First-principles data

Crystal	Symmetry	System	Method	Remark	Result
layered hexagonal (held flat) AlN with Sc on 16.7% of the cation sites	-	clamped to the wurtzite phase's (0001) plane at -2% biaxial strain, one quasi-random Al40Sc8N48 cell	LDA	the same calculation in HSE06 missed its lab check	computed E_gap (counting any defect levels) 1.9 eV
Pca2₁ ZrO2 with La on 3.12% and Ta on 3.12% of the cation sites	-	stress-free, one quasi-random Zr30LaTaO64 cell, uniform polarization reversal through the tetragonal structure	HSE06 on r2SCAN+rVV10 geometries	-	computed E_gap (at the transition state) 5.5 eV
polar orthorhombic (Pca21) Hf0.5Zr0.5O2 with Dy on 12.5% of the cation sites and compensating vacancies on 3.12% of the O sites	-	stress-free, one quasi-random Hf14Zr14Dy4O62 cell, uniform polarization reversal with oxygen crossing the cation planes, through Pbcm	HSE06 on r2SCAN+rVV10 geometries	4f levels left out	computed E_gap (at the transition state) 4.8 eV
BaTiO3 crystallized in a perovskite lattice	-	(001) film at 0% biaxial strain, space group R3m	r2SCAN+rVV10	not checked against measurements	computed E_gap 2.8 eV
rutile-type TiO2 with 2 substitutional Ga on the Ti sublattice and 1 vacancy on the O sublattice per 8-formula-unit cell	-	lowest arrangement found, (110) film clamped to the lattice of IrO2, space group P1	DD-PBE0 on r2SCAN+rVV10 geometries	not checked against measurements; for one orientation of the dopants	computed E_gap 3.5 eV
wurtzite AlN with Mg on 25% of the cation sites and V on 12.5% of the cation sites	-	stress-free, one quasi-random Al30Mg12V6N48 cell	HSE06	this method missed its lab check	computed E_gap (counting any defect levels) 1.6 eV
Hf0.5Zr0.5O2:Mg (Pca2₁, 3.12% cation-site substitution, 1.56% of O sites vacant for charge balance)	-	(111) film at -1% biaxial strain, one quasi-random Zr16Hf15MgO63 cell, uniform polarization reversal with the polar and spacer layers swapping roles	HSE06 on r2SCAN+rVV10 geometries	-	computed E_gap (at the transition state) 5.5 eV
rutile-type TiO2 with 2 substitutional Al on the Ti sublattice and 1 vacancy on the O sublattice per 16-formula-unit cell	-	lowest arrangement found, (101) film strained 50% of the way to the lattice of MoO2, space group P1	DD-PBE0 on r2SCAN+rVV10 geometries	not checked against measurements; the rutile cell can't hold a distortion that may lower it; for one orientation of the dopants	computed E_gap 3.5 eV
Pca2₁ ZrO2 with Sc on 12.5% and Ta on 12.5% of the cation sites	-	stress-free, one quasi-random Zr24Sc4Ta4O64 cell, lowest unconstrained path found for polarization reversal in 32 formula units	HSE06 on r2SCAN+rVV10 geometries	the saddle is unconfirmed	computed E_gap (at the transition state) 5.2 eV
zinc blende AlN with Zr on 18.8% of the cation sites and compensating vacancies on 6.25% of the cation sites	-	stress-free, one quasi-random Al36Zr9N48 cell	HSE06 on r2SCAN+rVV10 geometries	this method missed its lab check	computed E_gap (counting any defect levels) 2.5 eV
Sr2HfO4	P42/ncm	-	DD-PBE0 on r2SCAN+rVV10 geometries	-	computed E_gap 6.1 eV
layered hexagonal AlN alloyed with Ca and Hf (16.7% and 16.7% of the cation sublattice, respectively), flat layers imposed	-	stress-free, one quasi-random Al32Ca8Hf8N48 cell	r2SCAN	the same calculation in HSE06 missed its lab check	computed E_gap (counting any defect levels) 1.3 eV
zinc blende Al0.83Sc0.17N with La on 4.17% of the cation sites	-	stress-free, one quasi-random Al38Sc8La2N48 cell	r2SCAN+rVV10	the same calculation in HSE06 missed its lab check	computed E_gap (counting any defect levels) 3.0 eV
hexagonal wurtzite AlN	-	(0001) film at 0% biaxial strain	G0W0@r2SCAN on r2SCAN+rVV10 geometries	the same calculation in HSE06 missed its lab check	computed E_gap 6.4 eV
anatase-type TiO2	-	(112) film at 0% biaxial strain, space group I41/amd	DD-PBE0 on r2SCAN+rVV10 geometries	not checked against measurements	computed E_gap 3.5 eV
5-layer stack of MoS2 in AbA BcB CaC BcB CbC stacking	-	sites lettered from the bottom, anions in capitals	optB86b-vdW	not checked against measurements	computed E_gap 1.0 eV
iron-doped ZrO2, monoclinic P21/c polymorph, 18.8% cation-site substitution, 4.69% of O sites vacant as compensation	-	stress-free, one quasi-random Zr26Fe6O61 cell	r2SCAN+rVV10	not checked against measurements; an electronic state is unsure	computed E_gap (counting any defect levels) 1.5 eV
TiO2:Ba,F (α-PbO2 structure, 1 Ba_Ti and 2 F_O per cell of 8 f.u.)	-	lowest arrangement found, stress-free, space group P1	HSE06 on r2SCAN+rVV10 geometries	not checked against measurements; the α-PbO2-type cell is partly reconstructed; the α-PbO2-type cell's phonons weren't tested	computed E_gap 3.9 eV
rock-salt GaN co-doped with 16.7 at.% Ca and 8.33 at.% Ta (cation basis)	-	stress-free, one quasi-random Ga36Ca8Ta4N48 cell	r2SCAN	the same calculation in HSE06 missed its lab check	computed E_gap (counting any defect levels) 2.0 eV
polar orthorhombic (Pca21) HfO2 with Al on 6.25% of the cation sites, Si on 3.12% of the cation sites and compensating vacancies on 1.56% of the O sites	-	stress-free, one quasi-random Hf29Al2SiO63 cell, uniform polarization reversal through the tetragonal structure	HSE06 on r2SCAN+rVV10 geometries	the tetragonal structure is distorted	computed E_gap (at the transition state) 5.3 eV
4H phase of LaYbO3	-	stress-free, space group P31c	HSE06 on r2SCAN+rVV10 geometries	not checked against measurements; the 4H hexagonal cell is probably only metastable; the 4H hexagonal cell's phonons weren't tested; 4f levels left out	computed E_gap 5.6 eV
Al0.75Sc0.25N (wurtzite), Hf content 6.25% of cation sites, compensating cation vacancies 2.08% of cation sites	-	stress-free, one quasi-random Al32Sc12Hf3N48 cell, uniform polarization reversal through the layered hexagonal structure	HSE06 on r2SCAN+rVV10 geometries	-	computed E_gap (at the transition state) 3.0 eV
HfO2 (Pca2₁) doped with Ce at 25% of the cation sublattice	-	stress-free, one quasi-random Hf24Ce8O64 cell, uniform polarization reversal through the tetragonal structure	HSE06 on r2SCAN+rVV10 geometries	the tetragonal structure is distorted	computed E_gap (at the transition state) 3.8 eV
rutile-structured TiO2 with Ti-site Hf substitution (1 in 8 f.u.)	-	(110) film clamped to the lattice of IrO2, space group Imm2	HSE06 on r2SCAN+rVV10 geometries	not checked against measurements; functionals give different space groups; for one orientation of the dopants	computed E_gap 3.7 eV
SrTiO3 perovskite with 2 Y on Ti sites and 1 oxygen vacancy per 8 f.u.	-	lowest arrangement found, stress-free, space group P1	HSE06 on r2SCAN+rVV10 geometries	not checked against measurements	computed E_gap 4.6 eV
BaTiO3 crystallized in a perovskite lattice	-	(110) film clamped to the lattice of SrRuO3, space group Amm2	r2SCAN+rVV10	not checked against measurements	computed E_gap 2.4 eV
ZrO2:Lu (Pca2₁, 6.25% cation-site substitution, 1.56% of O sites vacant for charge balance)	-	(111) film at +2% biaxial strain, one quasi-random Zr30Lu2O63 cell	r2SCAN	not checked against measurements	computed E_gap (counting any defect levels) 3.9 eV
P21/c HfO2 co-doped with 3.12% La and 3.12% Sc on the cation sublattice, charge-compensated by vacancies on 1.56% of O sites	-	stress-free, one quasi-random Hf30LaScO63 cell	HSE06	not checked against measurements	computed E_gap (counting any defect levels) 5.2 eV
tetragonal (P42/nmc) HfO2 with Ca on 6.25% of the cation sites and compensating vacancies on 3.12% of the O sites	-	clamped to the polar phase's (001) plane at 0% biaxial strain, in its own lowest orientation, one quasi-random Hf30Ca2O62 cell	HSE06 on r2SCAN+rVV10 geometries	not checked against measurements; the tetragonal cell is distorted, and is tetragonal only on average	computed E_gap (counting any defect levels) 5.8 eV
Mg-doped layered hexagonal ZnO (33.3% of cation sites, layers held flat)	-	stress-free, one quasi-random Zn32Mg16O48 cell	r2SCAN+rVV10	the same calculation in HSE06 missed its lab check	computed E_gap (counting any defect levels) 1.9 eV
erbium-doped HfO2, monoclinic P21/c polymorph, 12.5% cation-site substitution, 3.12% of O sites vacant as compensation	-	stress-free, one quasi-random Hf28Er4O62 cell	HSE06 on r2SCAN+rVV10 geometries	not checked against measurements; 4f levels left out	computed E_gap (counting any defect levels) 5.3 eV
antiparallel bilayer of Bi2Se3 on InSe in AbbA CbAcB stacking	-	sites lettered from the bottom, anions in capitals, strained to a common lattice	HSE06 on r2SCAN+rVV10 geometries	not checked against measurements	computed E_gap 1.3 eV